Calculated properties

With r2SCAN meta-GGA, we obtain for BaNa4O3 (No. 12) a crystal density of 3.61 g cm⁻³ and an E_coh of 3.51 eV per atom.